We ran r2SCAN+rVV10 on F-43m ZnS(100) on I41/a SrZnF4(001) and found that its work of separation (WoS) is 0.949 J/m2, its minimum distance across the interface d$_{min}$ is 2.10 Å and its potential step due to the interface dipole is 1.05 eV. We ran r2SCAN on PtRe on amorphous Al2O3 (remark: a learned potential made the glass) and found that its vacuum WF of the gate electrode with the dielectric removed is 4.87 eV and its unrelaxed work of adhesion is 1.56 J/m2. We ran r2SCAN+rVV10 with HSE06 band edges on the rhombohedral InF$_3$(01$\bar{1}$2)/tetragonal Ga$_2$AsP(100) [zincblende (110)] interface and found that its valence band offset ΔE$_v$ (positive if lower in Ga$_2$AsP) is -5.17 eV and its conduction band offset ΔE$_c$ (positive if lower in Ga$_2$AsP) is -0.497 eV. We ran r2SCAN+rVV10 with HSE06 band edges on the trigonal NiTe$_2$(0001)/trigonal MgI$_2$(0001) interface (remark: this method failed a lab check: a barrier's change between two metals on one substrate) and found that its n-type barrier height is 1.94 eV and its p-type barrier height is 2.20 eV. When the cubic Li$_2$S(110)/hexagonal K$_3$P(10$\bar{1}$0) interface is calculated with r2SCAN+rVV10 with HSE06 band edges, the valence band offset ΔE$_v$ (positive if lower in K$_3$P) is -3.21 eV and the conduction band offset ΔE$_c$ (positive if lower in K$_3$P) is 0.246 eV. We ran r2SCAN+rVV10 with HSE06 band edges on the cubic Cu(111)/tetragonal TaBO$_4$(110) interface (remark: this method failed a lab check: a barrier's change between two metals on one substrate) and found that its n-type barrier height is 1.10 eV and its p-type barrier height is 4.19 eV. When the trigonal PtSe$_2$(0001)/hexagonal Si$_3$N$_4$(0001) interface is calculated with r2SCAN+rVV10 with HSE06 band edges (remark: this method failed a lab check: a barrier's change between two metals on one substrate), the n-type barrier height is 5.05 eV and the p-type barrier height is 0.741 eV. We ran r2SCAN+rVV10 on Fd-3m MgAl2O4(110) on R-3m RbNdO2(10-14) and found that its work of separation (WoS) is 1.28 J/m2, its minimum distance across the interface d$_{min}$ is 1.81 Å and its potential step due to the interface dipole is 2.35 eV. When Sr in Al at 600 K is calculated with r2SCAN, the free energy of grain boundary segregation is -1.68 eV, the GB segregation energy at the energetically preferred site is -2.55 eV and the misfit volume ΔV is 25.8 Å^3. We ran r2SCAN+rVV10 on a cubic NaF(100)/hexagonal MoSe$_2$(0001) stack and found that its work of separation (WoS) is 0.245 J/m2, its minimum distance across the interface d$_{min}$ is 3.15 Å and its potential step due to the interface dipole is -0.112 eV. When the cubic CuI(110)/cubic HfO$_2$(110) interface is calculated with r2SCAN+rVV10 with HSE06 band edges, the valence band offset ΔE$_v$ (positive if lower in HfO$_2$) is 3.46 eV and the conduction band offset ΔE$_c$ (positive if lower in HfO$_2$) is 0.586 eV. When the cubic Pt(110)/rhombohedral LaAlO$_3$(10$\bar{1}$4) interface, fit 2 is calculated with r2SCAN+rVV10 with HSE06 band edges (remark: this method failed a lab check: a barrier's change between two metals on one substrate), the n-type barrier height is 2.46 eV and the p-type barrier height is 2.79 eV. When the orthorhombic Nb$_2$B$_3$(010)/rhombohedral KLaO$_2$(10$\bar{1}$1) interface, fit 2 is calculated with r2SCAN+rVV10 with HSE06 band edges (remark: this method failed a lab check: a barrier's change between two metals on one substrate), the n-type barrier height is 1.50 eV and the p-type barrier height is 3.63 eV. We ran PBEsol on the (112) surface plane of tetragonal Mg$_2$Pd$_5$P$_2$ (No. 123) and found that its surface energy γ is 1.37 J/m2. When a cubic Pt(111)/rhombohedral HgIn(01$\bar{1}$2) stack is calculated with r2SCAN+rVV10, the work of separation (WoS) is 2.96 J/m2, the minimum distance across the interface d$_{min}$ is 2.66 Å and the contact potential difference Φ(Pt) − Φ(HgIn) is 1.80 eV. When the trigonal MgO$_2$H$_2$(0001)/cubic GaN(110) interface, fit 3 is calculated with r2SCAN+rVV10 with HSE06 band edges, the valence band offset ΔE$_v$ (positive if lower in GaN) is -2.05 eV and the conduction band offset ΔE$_c$ (positive if lower in GaN) is 1.49 eV. When the (221) surface of beta-MgPd3 (Pm-3m) is calculated with r2SCAN, the surface energy γ is 1.53 J/m2. We ran HSE06 + spin-orbit coupling on the Si$_{1-x}$Ge$_x$ (x = 0.59375)/Si$_{0.5}$Ge$_{0.375}$Sn$_{0.125}$ heterojunction, (110) orientation, at the in-plane lattice constant of Si$_{0.40625}$Ge$_{0.59375}$ and found that its valence band offset ΔE$_v$ (positive if lower in Si$_{0.5}$Ge$_{0.375}$Sn$_{0.125}$) is -0.176 eV and its calculated band gap E$_g$ of Si$_{0.40625}$Ge$_{0.59375}$ is 0.967 eV. We ran r2SCAN+rVV10 on Fm-3m Au(111) on Fm-3m Tl2PtCl6(111) (remark: this method failed a lab check: work of separation) and found that its work of separation (WoS) is 0.612 J/m2. When a cubic NaBr(100)/tetragonal CdGeAs$_2$(100) stack is calculated with r2SCAN+rVV10, the work of separation (WoS) is 0.333 J/m2, the minimum distance across the interface d$_{min}$ is 3.04 Å and the potential step due to the interface dipole is -0.388 eV. We ran r2SCAN+rVV10 with HSE06 band edges on the cubic Au(100)/tetragonal LaOCl(001) interface, fit 2 (remark: this method failed a lab check: a barrier's change between two metals on one substrate) and found that its n-type barrier height is 2.18 eV and its p-type barrier height is 3.42 eV. When Ca(111)/Mo$_2$C(111) is calculated with r2SCAN+rVV10, the interfacial cleavage energy is 2.33 J/m2, the interfacial work of adhesion (bounded above by 2γ of the metal) is 1.12 J/m2, the contact angle θ is 0 deg and the equilibrium interfacial distance d$_0$ is 1.64 Å. When a cubic CuI(110)/hexagonal CdS(11$\bar{2}$0) stack is calculated with r2SCAN+rVV10, the work of separation (WoS) is 0.315 J/m2, the minimum distance across the interface d$_{min}$ is 2.17 Å and the potential step due to the interface dipole is 0.179 eV. We ran r2SCAN+rVV10 on monolayer phosphorene on ZrC(100) and found that its rigid work of separation is 0.727 J/m2, its monolayer–substrate separation is 2.97 Å, its work function Φ of the contact is 4.09 eV and its vacuum level shift on adding the 2D layer is 0.432 eV. We ran r2SCAN+rVV10 on an orthorhombic GdScO$_3$(100)/orthorhombic YScO$_3$(100) stack and found that its work of separation (WoS) is 3.28 J/m2, its minimum distance across the interface d$_{min}$ is 2.09 Å and its potential step due to the interface dipole is 0.00112 eV. We ran r2SCAN+rVV10 on Fm-3m K2O(111) on R-3m RbTmO2(10-14) and found that its work of separation (WoS) is 0.417 J/m2, its minimum distance across the interface d$_{min}$ is 2.71 Å and its potential step due to the interface dipole is -0.227 eV. We ran r2SCAN+rVV10 on a cubic KI(100)/cubic BaTe(100) stack and found that its work of separation (WoS) is 0.489 J/m2, its minimum distance across the interface d$_{min}$ is 3.48 Å and its potential step due to the interface dipole is -0.632 eV. We ran HSE06 + spin-orbit coupling on the In$_x$Ga$_{1-x}$Sb (x = 0.4375)/AlSb heterojunction, (001) orientation, at the in-plane lattice constant of In$_{0.25}$Al$_{0.75}$Sb and found that its conduction band offset ΔE$_c$ (positive if lower in In$_{0.4375}$Ga$_{0.5625}$Sb) is 0.669 eV, its valence band offset ΔE$_v$ (positive if lower in AlSb) is 0.446 eV, its calculated band gap E$_g$ of In$_{0.4375}$Ga$_{0.5625}$Sb is 0.256 eV and its calculated band gap E$_g$ of AlSb is 1.37 eV. We ran r2SCAN+rVV10 on a trigonal SnS$_2$(0001)/trigonal MgI$_2$(0001) stack, fit 2 and found that its work of separation (WoS) is 0.189 J/m2, its minimum distance across the interface d$_{min}$ is 3.71 Å and its potential step due to the interface dipole is 0.0987 eV. When a cubic Cu(100)/cubic SiGe(110) stack is calculated with r2SCAN+rVV10, the minimum distance across the interface d$_{min}$ is 2.28 Å and the potential step due to the interface dipole is -0.363 eV. We ran r2SCAN+rVV10 on Hf(0001)/polar orthorhombic hafnia-structured HfO$_2$(100) and found that its equilibrium interfacial distance d$_0$ is 1.41 Å. We ran r2SCAN+rVV10 on P63/mmc PdTe(10-10) on Pm-3m BaZrO3(100), fit 2 (remark: this method failed a lab check: work of separation) and found that its work of separation (WoS) is 0.604 J/m2.